Calculated properties

Compound, Symmetry, Method, Volume [Å³/atom]
gadolinium iron silicide (GdFe2Si2), I4/mmm, DFT-r2SCAN, 15.8
thallium barium actinium fluoride (TlBa2AcF8), I-4m2, DFT-r2SCAN, 19.7
La-Pt-Al compound LaPt2Al2, P4/nmm, DFT-r2SCAN, 19.5
Cs2SnGeI6, Fm-3m, r2SCAN+rVV10, 43.5
Cs2SrH2Cl2, I4/mmm, r2SCAN+rVV10, 30.0
lead iridium sulfide (PbIr4S8), C2, DFT-r2SCAN, 18.2
cesium technetium hydride (Cs2TcH9), P-62m, DFT-r2SCAN, 15.9
Y-Pd-Cu compound Y6PdCu5, Cmmm, DFT-r2SCAN, 20.9
Y2Re3Al, P63/mmc, DFT-r2SCAN, 18.6
strontium calcium boride (SrCa2B18), P4/mmm, DFT-r2SCAN, 10.2
Sr2Pt4In3Ge, P-4m2, DFT-r2SCAN, 22.6
Cs2TiH4F10, P2_1/c, DFT-r2SCAN, 14.9
Mg4GeS6, Cc, DFT-r2SCAN, 22.1
barium silver indium germanide (BaAgIn2Ge), Imm2, DFT-r2SCAN, 26.3
Ba-Mg-Au-Ga compound Ba2MgAu4Ga3, P-4m2, DFT-r2SCAN, 23.3
Li2V3Si3O10, C2/c, r2SCAN+U, 10.8